rev-vdW-DF2 run on (0001)-oriented β-Si3N4 with 6.0 NH2 and 6.0 NH surface species per nm², band of the wag of NH2 bonded to Hf and Si (the lower in wavenumber of 2 such; one mode per cell) at the reacting site after the step N-H* + N-HfCl3* → (N)2HfCl2* + HCl (earlier: HfCl4 binds at N-H and loses Cl as HCl), cell covering 1.5 square nanometres (remark: not checked against measurements; the product may have lower forms; less sure, as it couples to atoms that were held) finished: infrared intensity (per cell, field normal to the surface) = 6.9 km/mol
r2SCAN run on low quartz (silica), (S_O–Ga_Si) defect complex, lowest-energy structure taken separately for each charge (remark: not checked against measurements) finished: transition level above valence band (0/-1) = 2.06 eV, pressure coefficient of the transition level's height above the valence band (0/-1) = 54 meV/GPa, pressure coefficient of the transition level's depth below the conduction band (0/-1) = 39 meV/GPa
r2SCAN+rVV10 on rev-vdW-DF2 geometries run on hydroxylated m-HfO2(-111) surface, 2.3 terminal OH groups and 2.3 bridging OH groups per nm², ordered monolayer of the silanetriol C4H12O3Si (O-H* + R-Si(OH)3 → O-Si(OH)2R* + H2O, R = butyl) (remark: not checked against measurements; the silanes aren't cross-linked; a small difference, which magnifies errors; at one density or more, protons moved, so the layer isn't quite the equation's product; at one density or more, includes a rearrangement of the surface) finished: reaction energy per added molecule (on going from 2.29 to 4.58 per nm², negative if favourable) = -1.0 eV
r2SCAN+rVV10 run on monoclinic (P21/c) HfO2 with Sr on 3.12% of the cation sites and Nb on 6.25% of the cation sites, stress-free, one quasi-random Hf29Nb2SrO64 cell finished: mean Bader charge of Nb = 2.88 e, mean Bader charge of Hf = 2.72 e, mean Bader charge of Sr = 1.58 e, mean Bader charge of O = -1.35 e
HSE06 (partly with r2SCAN force constants) + T-matrix run on carbon (Fd-3m), point defect Zn_i, neutral charge state (remark: not checked against measurements; from a small supercell, whose images affect the defect strongly) finished: lowest resonant phonon-scattering frequency (sharp or broad, from the scattering phase shifts) = 7.0 THz
r2SCAN run on hexagonal boron nitride, (H_i–Mg_B) defect complex, at the measured lattice, charge +1, C1 but nearly Cs symmetry, local vibrational mode: the only one, mainly a stretch of N-H finished: harmonic wavenumber = 3431 cm-1, harmonic wavenumber (D in place of the defect's H) = 2509 cm-1, harmonic wavenumber (¹⁵N in place of ¹⁴N at an N 1.02 Å from the defect's H) = 3423 cm-1
optB88-vdW//rev-vdW-DF2 run on the reaction SiHCl3* → SiCl3* + H* on Ni/Si-terminated NiSi(111) precovered with 7.8 Ni per nm², 1.16 nm² cell (remark: the same calculation in rev-vdW-DF2 missed its lab check on clean surfaces' barriers; an adsorbed state may be short-lived; it may split as it lands; no saddle, as the path falls straight to the products) finished: energy of the proposed path's top above the adsorbed reactant = 0.14 eV
HSE06 + one-dimensional multiphonon theory run on A-type lanthanum oxide, point defect N_O, spin magnetic moments of 0 and 1 μB in charge states +7 and +6, respectively, metastable in charge state +6 (remark: it has rearranged away from the named sites; one charge is never the lowest (negative U); an unsure charge correction; the carrier changes its orbital on the way; from an extrapolated curve; other routes probably dominate; such values missed their lab check badly, and real capture can be far faster) finished: direct multiphonon capture cross-section at 300 K (electron capture at charge +7) = 2.8e-15 cm², direct multiphonon capture cross-section at 150 K (electron capture at charge +7) = 2.9e-15 cm², direct multiphonon capture cross-section at 450 K (electron capture at charge +7) = 2.5e-15 cm², direct multiphonon capture coefficient at 300 K (electron capture at charge +7) = 3.2e-08 cm³/s, activation energy of the capture cross-section near 300 K (electron capture at charge +7) = -0.01 eV
transition-state theory on r2SCAN+rVV10 with PBEsol's prefactor run on isolated Au atom adsorbed at the B-type ledge of Zr(0001) (triangular microfacet geometry) (remark: this method missed its lab check on barriers; the slab's magnetism may be an artefact) finished: rate per path of descending the step by a hop (25 °C) = 2.9 s⁻¹, rate per path of descending the step by a hop (100 °C) = 660 s⁻¹, rate per path of descending the step by a hop (250 °C) = 330000 s⁻¹, rate per path of descending the step by a hop (400 °C) = 1e+07 s⁻¹
rev-vdW-DF2 run on nitrogen outdiffusion at the copper (110) surface, 1.8 N/nm², most stable site at 2.15–4.3 Å depth → most stable site at depth ≤ 2.15 Å (remark: this method missed its lab check; a whole plane shifted sideways, so it may depend on the slab's size) finished: overall barrier (without zero-point energy) = 0.68 eV, zero-point correction to the barrier = -0.03 eV, rate prefactor (300 °C) = 1.1e+13 s⁻¹
TASK run on H-decorated O vacancy near the interface of amorphous Al2O3 on amorphous SiO2, 2.1 Å deep in a-Al2O3, measured from interface 1 (remark: one site in one model; a metastable level in HSE06; the defect moves or rebonds away from this site; includes a wider rearrangement of the stack; the same calculation in HSE06 missed its lab check) finished: transition level above valence band of amorphous Al2O3 (0/-1) = 3.38 eV
r2SCAN+rVV10 on rev-vdW-DF2 geometries run on pristine (111) facet of Au, ordered monolayer of the sulfonic acid C10H5F17O3S (R-SO3H → RSO3* + ½ H2, R = 1H,1H,2H,2H-perfluorodecyl) (remark: this kind of calculation missed its lab check; without the herringbone reconstruction) finished: packing density with the lowest energy per molecule (out of 2.29, 2.75 and 3.43) = 3.43 molecules/nm²
r2SCAN-D4//ωB97X-D3(BJ) run on Ti(CH3)Cl3···Cl pre-reaction complex for gas-phase abstraction leading to Ti(CH2)Cl3 + HCl, spin-1/2 state (remark: not checked against measurements) finished: enthalpy at 298 K relative to the separated reactants = -59.7 kJ/mol
r2SCAN+rVV10 run on non-crystalline GeSe, one H2O molecule, static geometry at the minimum-energy site of one simulation cell, centre 2.92 Å from the closest atom of the guest-free glass, closest contact H···Se = 2.56 Å (remark: a learned potential made the glass) finished: Bader charge of the molecule = -0.05 e, longest bond length in the molecule = 0.976 Å, largest displacement of an atom of the glass = 0.29 Å, strain energy of the glass = 0.10 eV
DD-PBE0 on HSE06 geometries run on zircon (ZrSiO4), (H_i–La_Zr) defect complex, charge -1, spin 1/2, about C1 symmetry, nucleus: O with 1 Si at 1.61 Å and 2 Zr at 2.18 to 2.21 Å, 2.21 Å from the atom with the most spin (remark: this charge is never the stable one) finished: isotropic ¹⁷O hyperfine coupling a = 5.39 MHz, axial ¹⁷O hyperfine coupling b (A∥ = a + 2b) = -2.39 MHz, quadrupole coupling eQVzz/h of ¹⁷O = -2.74 MHz, net spin on the atom (in its Voronoi cell) = 0.048 electrons
rev-vdW-DF2 with HSE06 band edges run on ordered In0.5Al0.5P (P-4m2), point defect Re_In, Δμi = 0 for all elements, relative to the elemental phases (remark: not checked against measurements) finished: formation energy with Fermi level in mid gap = 2.45 eV, most stable charge with Fermi level in mid gap = 0.00 e